Task: estimate the r²SCAN result for monoclinic Lu$_2$IrGe$_2$ (space group No. 12).
Answer: shear modulus μ 61 GPa and modulus of elasticity in tension 155 GPa

Task: estimate the r²SCAN result for elpasolite-type Rb$_2$NaAlF$_6$.
Answer: shear modulus μ 30 GPa and modulus of elasticity in tension 75 GPa

Task: estimate the r²SCAN result for berlinite (AlPO4) (space group P3121).
Answer: shear modulus μ 33 GPa and modulus of elasticity in tension 75 GPa
Experiment gives AlPO4 (P3121) a shear modulus of 33 GPa (berlinite, 298 K, isotropic average, constant electric field).

Q: What does r²SCAN give for scheelite-type CaZnF$_4$?
A: The shear modulus μ is 18 GPa and the modulus of elasticity in tension is 51 GPa.

Q: What does r2SCAN+U give for Pb3Fe2F12 (space group P-1)?
A: The shear modulus μ is 24 GPa and the modulus of elasticity in tension is 60 GPa.

Task: estimate the r2SCAN+rVV10 result for c-boron monoarsenide.
Answer: shear modulus μ 138 GPa and modulus of elasticity in tension 313 GPa
When it is measured, the shear modulus is 128 GPa (cubic) and the Young's modulus is 388 GPa (cubic, single crystal).

Task: estimate the r²SCAN result for hexagonal MnIr$_3$ (space group No. 194).
Answer: shear modulus μ 132 GPa and modulus of elasticity in tension 342 GPa

Task: estimate the r²SCAN result for rhombohedral Rh$_2$Zn$_5$ (space group No. 166).
Answer: shear modulus μ 53 GPa and modulus of elasticity in tension 139 GPa